Calculated properties

| formula | symmetry | case | theory | remark | result |
|---|---|---|---|---|---|
| SrPb$_{4}$Se$_{2}$S$_{3}$ | No. 71 | - | DFT-PBEsol | - | bulk modulus 56 GPa |
| TiIrRhIn | I-4m2 | -0.5% biaxial strain in the (001) plane | DFT (r2SCAN) | - | lowest optical phonon frequency at Γ (imaginary shown as negative) 138.1 cm^-1 |
| BiSb$_{3}$Se$_{6}$ | No. 6 | - | HSE06+D3(BJ) | - | calculated minimum direct energy gap 0.208 eV |
| Sn2PbSi | I-42d | - | DFT (r2SCAN) | - | V/N 32.3 A^3/atom |
| Ga2MoWO8F2 | P-4m2 | - | EV93 | - | electron effective mass m* 1.66 m0 |
| RbMgAuSe$_{2}$ | No. 67 | in the unit cell of RbMgAuTe$_{2}$ | SOGGA | without LO-TO splitting | maximum zone-center phonon frequency (no LO-TO splitting) 309 cm^-1 |
| ordered Sc$_{2}$Se$_{0.5}$Te$_{2.5}$ | No. 166 | - | HISS | - | calculated E$_{gap}$ 1.13 eV |
| Pb4CdS5 | I4/m | - | PET-OMat-S (machine-learned potential) | - | bulk modulus 54 GPa |
| ordered Ga$_{0.5}$Al$_{0.5}$O | No. 166 | -2.4% [1$\bar{1}$00] uniaxial strain | AM05 | - | V/N 10.2 A^3/atom |
| In$_{3}$Al$_{4}$Sb$_{7}$ | No. 160 | - | r²SCAN+rVV10+SOC | - | V/N 31.4 A^3/atom |
| CaHfNb$_{2}$B$_{8}$ | No. 71 | - | DFT-PBEsol | - | lowest optical phonon frequency at Γ (imaginary shown as negative) 151.9 cm^-1 |
| EuIn$_{2}$O$_{4}$I | No. 123 | - | DFT-PBEsol | - | total magnetic moment per atom 0.74 μ_B/atom |
| YZn2Ge | P4/mmm | +2.4% biaxial strain in the (001) plane, other dimensions held | DFT (r2SCAN) | without LO-TO splitting | maximum zone-center phonon frequency (no LO-TO splitting) 200 cm^-1 |
| TaRuZnNi | No. 47 | - | BEEF-vdW | - | formation enthalpy -0.21 eV/atom |
| AlHBr | Immm | - | DFT (LDA) | doubtful | average electronic part of the relative permittivity 8.501; long-wavelength refractive index n$_{∞}$ averaged over polarisation directions 2.916 |
| Sc6O | P-31m | -1.5% uniaxial strain along [0001] | SevenNet-l3i5 (machine-learned potential) | - | lowest optical phonon frequency at Γ (imaginary shown as negative) 127.6 cm^-1 |
| ZnGa$_{2}$SiO$_{6}$ | No. 164 | - | HISS | - | calculated minimum direct energy gap 3.549 eV |
| Mo2Pb3Sb | Fmm2 | on the lattice of Mo2Sn3Sb | DFT-PBEsol | without LO-TO splitting | maximum zone-center phonon frequency (no LO-TO splitting) 223 cm^-1 |
| Zr2GeC | R-3m | - | DFT-PBEsol | - | resistivity–mean free path product in the basal plane 13.00 10⁻¹⁶ Ω m²; c-axis resistivity–mean free path product 18.95 10⁻¹⁶ Ω m² |
| ordered AuMg$_{0.5}$Zn$_{0.5}$ | No. 123 | - | DFT (LDA) | - | lowest optical phonon frequency at Γ (imaginary shown as negative) 69.01 cm^-1 |
| ZnLaSn | No. 139 | - | DFT-PBEsol | doubtful: the average over energy may be far from the value at the Fermi level itself, and can even change the other way | density of states within about 0.2 eV of the Fermi energy 0.510 states/eV per atom |
| Li$_{2}$RhO$_{2}$F | No. 164 | - | DFT (r2SCAN) | - | formation enthalpy -1.99 eV/atom |
| IrGe$_{2}$ | No. 191 | - | WC | doubtful | mean Fermi speed 5.250 10⁵ m/s |
| ordered LuW$_{0.5}$Mo$_{0.5}$ | No. 99 | - | r²SCAN+SOC | - | V/N 21.4 A^3/atom |